Computed values

Formula; System; Method; Remark; d(C–N) [Å]; Lower end of the C–C bond-length range [Å]; Longest C–C bond [Å]; Vertical position with respect to the top non-H surface atom prior to adsorption [Å]
bare CoSi2(111) slab whose topmost trilayer is Si–Co–Si; "C atom (bonded to N and 2 C; one of 2 alike) of intact adsorbed benzotriazole, coverage 0.91 per nm²"; r2SCAN+rVV10; -; 1.37; 1.39; 1.41; 3.0
amorphous Al2O3 with a surface OH density of 7.2 nm⁻²; C atom (bonded to N and 3 C) of intact adsorbed Ta(NtBu)(NEt2)3, coverage 0.45 per nm²; r2SCAN+rVV10; "one small patch, and a learned potential made the glass; the surface is metastable, as it has a lower form; at best metastable, as a reacted form is lower"; 1.46; 1.53; 1.54; 2.3
OH-terminated m-HfO2(-111) (terminal OH: 2.3 nm⁻², bridging OH: 2.3 nm⁻²); "C atom (bonded to N and 3 C; one of 2 alike) of intact adsorbed Mo(NtBu)2(NMe2)2, coverage 0.57 per nm²"; r2SCAN+rVV10; -; 1.45; 1.53; 1.54; 2.6